First-principles data

r2SCAN meta-GGA predicts that the v_O–N_O complex in monoclinic ZrO2 (charge +1, on the O site with 3 Zr at 2.05 to 2.16 Å and the O site with 4 Zr at 2.15 to 2.27 Å) (remark: such values missed their lab check) has an initial-state ΔEB(O 1s), defective minus perfect crystal, for a single atom 2.7 Å from the defect centre (lower signed value of 2 site types there) of 0.08 eV, an initial-state ΔEB(O 1s) w.r.t. perfect crystal (one atom at r = 2.7 Å from defect center, higher-valued of 2 site types at this r) of 0.16 eV, an initial-state ΔEB(O 1s), defective minus perfect crystal, for a single atom 2.9 Å from the defect centre (lower signed value of 2 site types there) of 0.09 eV, an initial-state O 1s core-level binding energy shift relative to the pristine crystal, averaged over 2 atoms at 2.9 Å from the defect center (higher value of 2 inequivalent site types at that distance) of 0.38 eV, an initial-state ΔEB(O 1s), defective minus perfect crystal, for a single atom 3.0 Å from the defect centre (lower signed value of 2 site types there) of 0.17 eV and an initial-state ΔEB(O 1s) w.r.t. perfect crystal (one atom at r = 3.0 Å from defect center, higher-valued of 2 site types at this r) of 0.27 eV. r2SCAN meta-GGA predicts that the Si_In–N_O complex in c-In2O3 (charge 0, on the In site with 6 O at 2.13 to 2.23 Å) (remark: such values missed their lab check) has an initial-state ΔEB(O 1s), defective minus perfect crystal, for a single atom 2.1 Å from the defect centre (lower signed value of 2 site types there) of 0.12 eV, an initial-state ΔEB(O 1s) w.r.t. perfect crystal (one atom at r = 2.1 Å from defect center, higher-valued of 2 site types at this r) of 0.36 eV, an O 1s initial-state CLS (binding-energy scale, perfect-crystal reference) of one atom at a distance of 2.2 Å from the defect centre of 0.12 eV, an O 1s initial-state CLS (binding-energy scale, perfect-crystal reference) of one atom at a distance of 2.8 Å from the defect centre of -0.85 eV, an initial-state ΔEB(O 1s), defective minus perfect crystal, for a single atom 3.5 Å from the defect centre (lower signed value of 2 site types there) of -0.23 eV and an initial-state ΔEB(O 1s) w.r.t. perfect crystal (one atom at r = 3.5 Å from defect center, higher-valued of 2 site types at this r) of 0.10 eV. r2SCAN meta-GGA gives the O_i–Si_Hf complex in monoclinic HfO2 (charge 0, on the O site with 4 Hf at 2.14 to 2.25 Å) (remark: such values missed their lab check) an initial-state ΔEB(O 1s) w.r.t. perfect crystal (one atom at r = 2.5 Å from defect center, higher-valued of 2 site types at this r) of -0.47 eV, an O 1s initial-state CLS (binding-energy scale, perfect-crystal reference) of one atom at a distance of 2.6 Å from the defect centre of 0.42 eV, an initial-state ΔEB(O 1s), defective minus perfect crystal, for a single atom 3.7 Å from the defect centre (lower signed value of 2 site types there) of -0.05 eV and an initial-state ΔEB(O 1s) w.r.t. perfect crystal (one atom at r = 3.7 Å from defect center, higher-valued of 2 site types at this r) of 0.08 eV. r2SCAN meta-GGA gives the F_O–C_O complex in beta-Ga2O3 in C2/m, no. 12 (charge +1, on the O site with 3 Ga at 1.84 to 1.94 Å) (remark: such values missed their lab check) an O 1s initial-state CLS (binding-energy scale, perfect-crystal reference) of one atom at a distance of 2.2 Å from the defect centre of 0.25 eV, an O 1s initial-state CLS (binding-energy scale, perfect-crystal reference) of one atom at a distance of 2.5 Å from the defect centre of 0.23 eV, an O 1s initial-state CLS (binding-energy scale, perfect-crystal reference) of one atom at a distance of 2.7 Å from the defect centre of 0.68 eV, an O 1s initial-state CLS (binding-energy scale, perfect-crystal reference) of one atom at a distance of 2.9 Å from the defect centre of 2.43 eV, an O 1s initial-state CLS (binding-energy scale, perfect-crystal reference) of one atom at a distance of 3.0 Å from the defect centre of 0.43 eV and an O 1s initial-state CLS (binding-energy scale, perfect-crystal reference) of one atom at a distance of 3.2 Å from the defect centre of 0.31 eV. r2SCAN meta-GGA predicts that the v_O–Al_Hf complex in ordered Hf0.5Zr0.5O2 in Pc, no. 7 (polar orthorhombic phase, Hf and Zr in alternate (001) planes, charge -1, on the O site with 2 Hf at 2.13 to 2.25 Å and 2 Zr at 2.13 to 2.26 Å) (remark: such values missed their lab check) has an initial-state ΔEB(O 1s), defective minus perfect crystal, for a single atom 1.7 Å from the defect centre (lower signed value of 2 site types there) of -0.49 eV, an initial-state ΔEB(O 1s) w.r.t. perfect crystal (one atom at r = 1.7 Å from defect center, higher-valued of 2 site types at this r) of -0.35 eV, an O 1s initial-state CLS (binding-energy scale, perfect-crystal reference) of one atom at a distance of 1.9 Å from the defect centre of -0.31 eV, an initial-state ΔEB(O 1s), defective minus perfect crystal, for a single atom 2.8 Å from the defect centre (lower signed value of 2 site types there) of -0.37 eV, an initial-state ΔEB(O 1s) w.r.t. perfect crystal (one atom at r = 2.8 Å from defect center, higher-valued of 2 site types at this r) of -0.26 eV and an O 1s initial-state CLS (binding-energy scale, perfect-crystal reference) of one atom at a distance of 2.9 Å from the defect centre of -0.07 eV. r2SCAN meta-GGA gives the v_In–Al_Ga complex in InGaZnO4 in P2/m, no. 10 (Ga and Zn ordered in rows, charge -3, on the In site with 6 O at 2.15 to 2.21 Å) (remark: such values missed their lab check) an O 1s initial-state CLS (binding-energy scale, perfect-crystal reference) of one atom at a distance of 3.2 Å from the defect centre of -1.94 eV, an O 1s initial-state CLS (binding-energy scale, perfect-crystal reference) of one atom at a distance of 3.3 Å from the defect centre of -1.70 eV, an O 1s initial-state CLS (binding-energy scale, perfect-crystal reference) of one atom at a distance of 3.8 Å from the defect centre of -0.86 eV and an O 1s initial-state CLS (binding-energy scale, perfect-crystal reference) of one atom at a distance of 4.2 Å from the defect centre of -1.68 eV. r2SCAN meta-GGA gives the v_O–N_O complex in zincite (ZnO) (charge -1) (remark: such values missed their lab check) an initial-state O 1s BE shift vs. the perfect crystal (avg. of 2 atoms, 2.8 Å from defect center) of -0.52 eV, an initial-state O 1s BE shift vs. the perfect crystal (avg. of 2 atoms, 3.5 Å from defect center) of -0.34 eV, an O 1s initial-state CLS (binding-energy scale, perfect-crystal reference) of one atom at a distance of 3.9 Å from the defect centre of -0.37 eV, an initial-state O 1s BE shift vs. the perfect crystal (avg. of 2 atoms, 4.2 Å from defect center) of -0.34 eV and an initial-state O 1s BE shift vs. the perfect crystal (avg. of 2 atoms, 4.5 Å from defect center) of -0.33 eV. r2SCAN meta-GGA predicts that C on O's site next to Si on Al's site in alpha-Al2O3 in R-3c (charge -1) (remark: such values missed their lab check) has an initial-state ΔEB(O 1s), defective minus perfect crystal, for a single atom 2.2 Å from the defect centre (lower signed value of 2 site types there) of -0.57 eV, an initial-state O 1s core-level binding energy shift relative to the pristine crystal, averaged over 2 atoms at 2.2 Å from the defect center (higher value of 2 inequivalent site types at that distance) of 0.10 eV, an O 1s initial-state CLS (binding-energy scale, perfect-crystal reference) of one atom at a distance of 2.3 Å from the defect centre of -0.35 eV, an initial-state ΔEB(O 1s), defective minus perfect crystal, for a single atom 2.8 Å from the defect centre (lower signed value of 2 site types there) of -0.96 eV, an initial-state ΔEB(O 1s) w.r.t. perfect crystal (one atom at r = 2.8 Å from defect center, higher-valued of 2 site types at this r) of 0.02 eV and an initial-state ΔEB(O 1s), defective minus perfect crystal, for a single atom 3.0 Å from the defect centre (lower signed value of 2 site types there) of -0.64 eV. r2SCAN meta-GGA predicts that the Sc_Si defect in low quartz (SiO2) (charge -1) (remark: such values missed their lab check) has an initial-state O 1s BE shift vs. the perfect crystal (avg. of 4 atoms, 1.9 Å from defect center) of -2.26 eV, an initial-state ΔEB(O 1s), defective minus perfect crystal, for a single atom 3.5 Å from the defect centre (lower signed value of 2 site types there) of -0.84 eV, an initial-state O 1s core-level binding energy shift relative to the pristine crystal, averaged over 2 atoms at 3.5 Å from the defect center (higher value of 2 inequivalent site types at that distance) of -0.66 eV, an initial-state O 1s core-level binding energy shift relative to the pristine crystal, averaged over 2 atoms at 3.6 Å from the defect center (lower value of 2 inequivalent site types at that distance) of -0.91 eV, an initial-state ΔEB(O 1s) w.r.t. perfect crystal (one atom at r = 3.6 Å from defect center, higher-valued of 2 site types at this r) of -0.84 eV and an O 1s initial-state CLS (binding-energy scale, perfect-crystal reference) of one atom at a distance of 4.0 Å from the defect centre of -0.69 eV. r2SCAN meta-GGA predicts that the O_N–N_O complex in sinoite (Si2N2O) (charge -2) (remark: such values missed their lab check) has an O 1s initial-state CLS (binding-energy scale, perfect-crystal reference) of one atom at a distance of 0.8 Å from the defect centre of -3.20 eV, a N 1s initial-state CLS (binding-energy scale, perfect-crystal reference) of one atom at a distance of 2.4 Å from the defect centre of -2.11 eV, a N 1s initial-state CLS (binding-energy scale, perfect-crystal reference) of one atom at a distance of 2.5 Å from the defect centre of -1.50 eV, a N 1s initial-state CLS (binding-energy scale, perfect-crystal reference) of one atom at a distance of 2.6 Å from the defect centre of -1.33 eV, a N 1s initial-state CLS (binding-energy scale, perfect-crystal reference) of one atom at a distance of 2.7 Å from the defect centre of -1.11 eV and an O 1s initial-state CLS (binding-energy scale, perfect-crystal reference) of one atom at a distance of 3.0 Å from the defect centre of -1.77 eV. r2SCAN meta-GGA predicts that the F_O defect in cubic Sc2O3 (charge -1) (remark: such values missed their lab check) has an initial-state O 1s BE shift vs. the perfect crystal (avg. of 2 atoms, 2.7 Å from defect center) of -0.02 eV, an initial-state chemical shift of the oxygen 1s binding energy, referenced to the perfect host, for the atom with the 3rd highest value among 3 distinct kinds located 2.8 Å from the centre of the defect of -0.21 eV, an initial-state O 1s core-level shift (ΔBE) from pristine bulk for one atom in the shell 2.8 Å from the defect center, ranked 2nd of the shell's 3 site classes by decreasing value of -0.13 eV, an initial-state O 1s ΔBE referenced to the defect-free host (1 atom, distance to defect center 2.8 Å, algebraic maximum over 3 nonequivalent sites at that distance) of -0.06 eV, an initial-state chemical shift of the oxygen 1s binding energy, referenced to the perfect host, for the atom with the 3rd highest value among 3 distinct kinds located 3.1 Å from the centre of the defect of -0.32 eV and an initial-state O 1s BE shift vs. pristine bulk (2-atom average, 3.1 Å from defect center, 2nd highest value of 3 site types there) of -0.08 eV. r2SCAN meta-GGA gives the H_i–v_La complex in rhombohedral LaAlO3 (charge -2) (remark: such values missed their lab check) an O 1s initial-state CLS (binding-energy scale, perfect-crystal reference) of one atom at a distance of 1.6 Å from the defect centre of 1.43 eV, an initial-state O 1s BE shift vs. the perfect crystal (avg. of 4 atoms, 2.6 Å from defect center) of -0.36 eV, an initial-state O 1s BE shift vs. the perfect crystal (avg. of 2 atoms, 2.8 Å from defect center) of -0.42 eV, an initial-state O 1s BE shift vs. the perfect crystal (avg. of 4 atoms, 3.1 Å from defect center) of -0.53 eV and an O 1s initial-state CLS (binding-energy scale, perfect-crystal reference) of one atom at a distance of 3.6 Å from the defect centre of -0.31 eV. r2SCAN meta-GGA predicts that the In_Sn–F_O complex in rutile SnO2 (charge 0) (remark: such values missed their lab check) has an initial-state O 1s BE shift vs. the perfect crystal (avg. of 2 atoms, 3.8 Å from defect center) of 0.17 eV and an O 1s initial-state CLS (binding-energy scale, perfect-crystal reference) of one atom at a distance of 4.0 Å from the defect centre of 0.11 eV. r2SCAN meta-GGA gives the O_i defect in cubic Y2O3 in Ia-3, no. 206 (charge +2) (remark: such values missed their lab check) an O 1s initial-state CLS (binding-energy scale, perfect-crystal reference) of one atom at a distance of 0.0 Å from the defect centre of 6.87 eV, an initial-state ΔEB(O 1s), defective minus perfect crystal, for a single atom 1.5 Å from the defect centre (lower signed value of 2 site types there) of 4.26 eV, an initial-state ΔEB(O 1s) w.r.t. perfect crystal (one atom at r = 1.5 Å from defect center, higher-valued of 2 site types at this r) of 4.33 eV, an O 1s initial-state CLS (binding-energy scale, perfect-crystal reference) of one atom at a distance of 2.7 Å from the defect centre of 0.42 eV, an O 1s initial-state CLS (binding-energy scale, perfect-crystal reference) of one atom at a distance of 3.1 Å from the defect centre of 0.50 eV and an O 1s initial-state CLS (binding-energy scale, perfect-crystal reference) of one atom at a distance of 3.2 Å from the defect centre of 0.48 eV.